Computed values

orthorhombic RhMg4Ca (Pmma), Cd_Mg center (6-fold site), 1 in 16 | DFT-r2SCAN | a-axis lattice constant 8.682 Å | b-axis lattice constant 4.193 Å | lattice constant c 7.563 Å | average bond length at the dopant site (2 nearest neighbors) 2.715 Å | volumetric strain based on volume per atom -0.306 %
hexagonal Ag3Pt13 (P-6m2) | DFT-PBEsol | a-axis lattice constant 5.535 Å | lattice constant c 9.211 Å
rhombohedral GaNi3C (R-3m) | DFT-r2SCAN | a-axis lattice constant 5.297 Å | lattice constant c 6.485 Å | density 8.149 g/cm3 | mean NN distance 2.028 Å | average distance between C and its 6 nearest neighbours 1.873 Å
D019 SnTi3 (P6_3/mmc), Ta_Sn center, 1 in 6 | DFT-r2SCAN | a-axis lattice constant 5.885 Å | lattice constant c 4.765 Å | average bond length at the dopant site (12 nearest neighbors) 2.884 Å | volumetric strain based on volume per atom 0.187 %
wurtzite-stannite CdCu2GeS4 (Pmn2_1), Br_S center (site 2 of 3), 1 in 16 | DFT-r2SCAN | a-axis lattice constant 7.709 Å | b-axis lattice constant 6.561 Å | lattice constant c 6.413 Å | average bond length at the dopant site (4 nearest neighbors) 2.661 Å | volumetric strain based on volume per atom 2.429 %
orthorhombic ZnHgCdS3 (Pmm2), Au_Zn center (site 2 of 2), 1 in 4 | DFT-r2SCAN | a-axis lattice constant 4.090 Å | b-axis lattice constant 12.25 Å | lattice constant c 5.668 Å | average bond length at the dopant site (4 nearest neighbors) 2.478 Å | volumetric strain based on volume per atom 0.899 %
monoclinic RhCaGe2 (C2/m), Ru_Rh center, 1 in 8 | DFT-r2SCAN | a-axis lattice constant 16.43 Å | b-axis lattice constant 8.860 Å | lattice constant c 4.397 Å | average bond length at the dopant site (5 nearest neighbors) 2.481 Å | volumetric strain based on volume per atom 0.130 %
tetragonal W2VB2 (P4/mbm), Hf_V center, 1 in 6 | DFT-r2SCAN | a-axis lattice constant 5.929 Å | lattice constant c 3.143 Å | average bond length at the dopant site (4 nearest neighbors) 2.433 Å | volumetric strain based on volume per atom 2.163 %
CrB-type ZrSi, Mn_Si center, 1 in 12 | DFT-r2SCAN | a-axis lattice constant 3.774 Å | b-axis lattice constant 9.992 Å | lattice constant c 3.782 Å | average bond length at the dopant site (9 nearest neighbors) 2.737 Å | volumetric strain based on volume per atom 1.192 %
monoclinic GeSiCSn (Pm) | DFT-r2SCAN | a-axis lattice constant 6.065 Å | b-axis lattice constant 3.654 Å | lattice constant c 6.536 Å
orthorhombic V2Mg3O8 (Cmce), Bi_Mg center (site 2 of 2), 1 in 6 | DFT-r2SCAN | a-axis lattice constant 6.264 Å | b-axis lattice constant 11.69 Å | lattice constant c 8.326 Å | average bond length at the dopant site (6 nearest neighbors) 2.320 Å | volumetric strain based on volume per atom 6.607 %
cubic InCuPtMg (F-43m), Ni_Cu center, 1 in 8 | DFT-r2SCAN | a-axis lattice constant 6.368 Å | average bond length at the dopant site (8 nearest neighbors) 2.732 Å | volumetric strain based on volume per atom -0.461 %
wolframite-type MoNiO4, Cu_Mo center, 1 in 4 | DFT-r2SCAN (remark: not the ground state) | a-axis lattice constant 4.441 Å | b-axis lattice constant 5.494 Å | lattice constant c 4.892 Å | average bond length at the dopant site (6 nearest neighbors) 2.021 Å | volumetric strain based on volume per atom -5.153 %
hexagonal Bi3Ga3Sc10 (P-62m) | DFT-r2SCAN | a-axis lattice constant 8.286 Å | lattice constant c 6.087 Å
tetragonal Rh6WMg (P4/mmm), Mo_W center, 1 in 4 | DFT-r2SCAN | a-axis lattice constant 5.437 Å | lattice constant c 3.816 Å | average bond length at the dopant site (12 nearest neighbors) 2.693 Å | volumetric strain based on volume per atom -0.050 %
MgLaAu4Zn2 (R-3m) | DFT-r2SCAN | a-axis lattice constant 4.481 Å | lattice constant c 26.95 Å